Calculated properties

## rhombohedral GaBP₂ in R3m
HSE results
theoretical band gap Eg: 1.2 eV

## Ta2Al in I4/mmm
HSEsol+SOC results
theoretical band gap Eg: 0.0 eV
experiment: Ta2Al (P42/mnm): band gap = 0 eV (metallic, no gap)

## tetragonal CuBiSeO in P4/nmm
HSE results
theoretical band gap Eg: 1.2 eV
experiment: band gap = 0.8 eV (ZrSiCuAs type, approximate)

## CsCl-type HfRh
HSE12s results
theoretical band gap Eg: 0.0 eV
experiment: HfRh (phase not stated): band gap = 0 eV (a metal, no gap)

## rhombohedral Pb₂ScNaO₆ in R3, -0.5% biaxial strain in the (10-10) plane
GGA-PBEsol results
theoretical band gap Eg: 1.0 eV

## rhombohedral ZrBi₂CaO₆ in R3, at 3 GPa
HSE results
theoretical band gap Eg: 4.3 eV

## rhombohedral PtMnBr₆ in R3̄
HISS results
theoretical band gap Eg: 2.6 eV

## tetragonal AuNbTi in P4/nmm, at 16 GPa
HSE results
theoretical band gap Eg: 0.0 eV

## orthorhombic SnAlSeS in Ima2
HSE results
theoretical band gap Eg: 0.0 eV

## tetragonal In₄GeS₃ in I4/mmm, -1% uniaxial strain along [100]
HSE results
theoretical band gap Eg: 0.0 eV

## ZrNbAs2 in P63mc
PBEsol+DMFT results
theoretical band gap Eg: 0.0 eV

## rock-salt CaSe in Fm-3m, +1% uniaxial strain along [111]
DD-RSH-CAM results
theoretical band gap Eg: 3.5 eV
experiment: unstrained CaSe (NaCl structure, Fm-3m): band gap = 3.85 eV (2 K, indirect, X-Gamma)

## trigonal Al₃P₂As in P3m1, +0.75% biaxial strain in the (0001) plane
ωB97X results
theoretical band gap Eg: 6.6 eV

## hexagonal tantalum digermanide in P6₂22
vdW-DF-C09 results
theoretical band gap Eg: 0.0 eV
experiment: band gap = 0 eV (C40, a metal, no gap)

## rhombohedral bismuth sodium titanate in R3
HSE results
theoretical band gap Eg: 4.2 eV
experiment: Na0.5Bi0.5TiO3 (alloy, R3c): optical gap = 3.03 eV (ceramic, direct-gap Tauc plot, UV-visible Tauc plot)

## Mg4TeSe3 in Pm-3m, -2% biaxial strain in the (111) plane
HISS results
theoretical band gap Eg: 2.4 eV